DFT results

## monoclinic Gd2MoO6 (#15)
r2SCAN meta-GGA results
compression modulus: 119 GPa

## beta-germanium(IV) nitride (#176)
HSE06 hybrid DFT results
calculated smallest direct gap: 3.70 eV

## Pd4Se (P-421c)
r²SCAN+rVV10 results
ratio of the second-largest to the largest principal plasma energy: 1
solar absorption efficiency of a flat surface: 43 %
visible light transmission (VLT) at 10 nm film thickness: 29 %
localised surface plasmon Q factor (−ε_1/ε_2) for 633 nm light: 0.08
optical reflectivity at a wavelength of 633 nm: 53 %
polarization-dependent reflectance difference (633 nm): 0 points

## rhombohedral ScInO3 (#148), carriers: holes, level: amset-hse06, length: 16, thickness: 5, oxide: 1, gates: 2, supply: 0.7, off: -8
HSE06 hybrid DFT results
subthreshold swing (SS) of the p-channel transistor: 74 mV per decade
DIBL of the pFET: 74 mV/V
hole mobility along the channel: 12.1 cm²/(V s)
polar optical phonon scattering rate of holes in the channel: 59.5 per ps

## orthorhombic scandium monocarbide (#62)
r2SCAN meta-GGA results
Fermi-surface variation of the superconducting energy gap Δ calculated with r2SCAN: 67 %
ξ_0 (clean limit, r2SCAN): 252 nm
intrinsic London penetration depth calculated with r²SCAN: 127 nm
λ_ep⟨(ħω)²⟩ with the r²SCAN functional: 795 meV²
ω_log (r2SCAN): 36.7 meV

## warwickite-type MgScO(BO3), (110) slab
r2SCAN meta-GGA results
E_surf: 1.04 J m-2

## orthorhombic AlSiCN (#31)
an optimally tuned hybrid results
calculated energy band gap: 4.52 eV

## tetragonal Y5Ag2Bi (#140), (100) slab
r2SCAN meta-GGA results
work function: 3.14 eV

## rhombohedral BaNi3V2O8(OH)2 (#166)
r²SCAN+U results
ρ: 4.60 g cm⁻³
energy relative to the most stable decomposition products: -14 meV/atom

## MgAg2In (Fm-3m)
linear response in r²SCAN results
r2SCAN e-ph coupling parameter λ (incl. SOC correction, if any): 0.31

## orthorhombic Ba2SmInSe5 (#36)
HSE06 hybrid DFT results
remark: without spin-orbit coupling
smallest HSE06 direct gap between the first and second conduction bands near the band edge (up to 5 eV): 0.50 eV

## cubic NpPd7 (#225)
DFT (PBEsol) results
formation energy: -0.23 eV per atom

## trigonal stannic oxide (#152)
HSE06, of the electrons alone, at long wavelengths results
birefringence magnitude: 0.030
refr. index: 1.719
observed: SnO2 (cassiterite (rutile), P42/mnm): size of the birefringence = 0.097 (at 589 nm); SnO2 (rutile, P42/mnm): refractive index = 2.006

## rhombohedral Li6Mg (#148)
r2SCAN meta-GGA results
compression modulus: 16 GPa

## tetragonal In5Bi3 (#140)
r²SCAN, from the optical spectrum results
intraband plasma frequency: 4.23 eV

## orthorhombic Ba2MnSe3 (#62)
r²SCAN+rVV10 results
ρ: 5.22 g cm⁻³
energy relative to the most stable decomposition products: -36 meV/atom
cohesion energy: 4.61 eV per atom

## orthorhombic Sc3CrC3 (#63)
DFT (PBEsol) results
net magnetization: 0.00 μ_B/atom

## tetragonal TmMgSn (#139)
r2SCAN meta-GGA results
ρ: 7.00 g cm⁻³
energy relative to the most stable decomposition products: -62 meV/atom
density of states at the Fermi energy: 0.30 per eV per atom

## eta carbide (Fe2C)
r²SCAN+rVV10, with independent particles results
film k at 193 nm: 2.55
refractive index n of the film at 193 nm: 1.72

## monoclinic La2GeTe4 (#12)
r²SCAN+rVV10 results
ρ: 5.68 g cm⁻³
energy relative to the most stable decomposition products: 193 meV/atom
cohesion energy: 4.43 eV per atom

## orthorhombic Fe5Pt (#65)
r2SCAN meta-GGA results
largest site-resolved magnetic moment: 2.98 μB
μ_0M_s: 2.27 T
abs(P(E_F)): 31 %
min(E_non-FM) − E_FM: 192 meV per magnetic atom

## ScV2O6 (Cm)
Boltzmann equation in r²SCAN+U results
remark: without scattering by spins
ratio of κ_ph along the most conductive direction to that along the least conductive (300 K, Boltzmann equation, r²SCAN+U): 2.37
r2SCAN+U BTE phonon thermal conductivity κ_ph in the direction of poorest heat conduction at room temperature: 1.51 W/m-K
orientation-averaged phonon thermal conductivity at room temperature from r²SCAN+U Boltzmann transport calculations: 2.84 W/m-K
r2SCAN+U direction-averaged lattice thermal conductivity κ_L for 20 nm grains at room temperature: 2.03 W/m-K

## zinc-blende boron phosphide, (100) slab
r²SCAN+rVV10 results
remark: may be polar
E_surf: 2.64 J m-2

## monoclinic Zn3Se2S (#9)
r2SCAN meta-GGA results
κ_ph,a (300 K, r2SCAN BTE): 15.34 W/m-K
κ_lat,b (300 K, BTE, r2SCAN): 13.69 W/m-K
κ_L,c(300 K) from DFT (r2SCAN) + phonon BTE: 15.02 W/m-K
Λ at κ_cum/κ_L = 0.5 (r2SCAN phonon BTE, 300 K): 205.9 nm
isotopically pure average lattice thermal conductivity at room temperature (r2SCAN, BTE): 15.11 W/m-K
proportion of heat-carrying phonon scattering due to four-phonon interactions in an r2SCAN BTE calculation at room temperature: 13.5 %